Calculated properties

| crystal | symmetry | system | functional | result |
|---|---|---|---|---|
| Fe2Co2Al3Si | P4/mmm, #123 | [001] axis strained by +2%, remaining dimensions unchanged | PBEsol+DMFT | largest lasting moment of a d shell in the paramagnet 0.477 μB; largest instantaneous moment of a d shell 1.682 μB; mass enhancement of the quasiparticles 1.579 |
| CrZr2NbN4 | I-4m2 | - | PBEsol+DMFT | largest lasting moment of a d shell in the paramagnet 3.106 μB; largest instantaneous moment of a d shell 3.347 μB |
| V2Sn | I4/mmm, #139 | +1.5% equibiaxial strain in (001) | PBEsol+DMFT | largest lasting moment of a d shell in the paramagnet 0.246 μB; largest instantaneous moment of a d shell 1.945 μB; mass enhancement of the quasiparticles 1.369 |
| LaMn2Si2N | Cmmm, #65 | [100] axis strained by +1%, remaining dimensions unchanged | PBEsol+DMFT | largest lasting moment of a d shell in the paramagnet 2.084 μB; largest instantaneous moment of a d shell 2.647 μB |
| Ti4GeC2P | P-6m2, #187 | - | PBEsol+DMFT | largest lasting moment of a d shell in the paramagnet 0.068 μB; largest instantaneous moment of a d shell 1.558 μB; mass enhancement of the quasiparticles 1.105 |
| MnCoNbSi2 | I-4m2, #119 | in the MnCoZrSi2 lattice | PBEsol+DMFT | largest lasting moment of a d shell in the paramagnet 1.550 μB; largest instantaneous moment of a d shell 2.317 μB; mass enhancement of the quasiparticles 2.918 |
| Pd2AgS4 | P2/m | - | PBEsol+DMFT | largest lasting moment of a d shell in the paramagnet 0.028 μB; largest instantaneous moment of a d shell 0.998 μB |
| ZrCoSi | P63mc, #186 | - | PBEsol+DMFT | largest lasting moment of a d shell in the paramagnet 0.262 μB; largest instantaneous moment of a d shell 1.430 μB; mass enhancement of the quasiparticles 1.322 |
| SnSiCo6Ge4 | P6/mmm, #191 | - | PBEsol+DMFT | largest lasting moment of a d shell in the paramagnet 0.090 μB; largest instantaneous moment of a d shell 1.375 μB; mass enhancement of the quasiparticles 1.260 |
| Zr4HfTaMo2C8 | C2/m | - | PBEsol+DMFT | largest lasting moment of a d shell in the paramagnet 0.148 μB; largest instantaneous moment of a d shell 1.744 μB; mass enhancement of the quasiparticles 1.065 |
| Ir4Co4Si3Ge | Pm | - | PBEsol+DMFT | largest lasting moment of a d shell in the paramagnet 0.425 μB; largest instantaneous moment of a d shell 1.460 μB; mass enhancement of the quasiparticles 1.564 |
| Ta3VMn4Co8 | Pm-3m, #221 | - | PBEsol+DMFT | largest lasting moment of a d shell in the paramagnet 3.408 μB; largest instantaneous moment of a d shell 3.593 μB |
| Hf3Ta2CrN6 | P3m1, #156 | - | PBEsol+DMFT | largest lasting moment of a d shell in the paramagnet 2.457 μB; largest instantaneous moment of a d shell 2.938 μB |
| Mn3CuAl4 | Pmmm, #47 | +1.2% equibiaxial strain in (001) | PBEsol+DMFT | largest lasting moment of a d shell in the paramagnet 2.064 μB; largest instantaneous moment of a d shell 2.618 μB |
| CrIr3 | Pm-3m | +2.25% shear strain between [110] and [001] | PBEsol+DMFT | largest lasting moment of a d shell in the paramagnet 0.979 μB; largest instantaneous moment of a d shell 2.243 μB; mass enhancement of the quasiparticles 1.690 |
| Cu2TeSe6 | P-31m, #162 | - | PBEsol+DMFT | largest lasting moment of a d shell in the paramagnet 0.019 μB; largest instantaneous moment of a d shell 0.474 μB; mass enhancement of the quasiparticles 1.006 |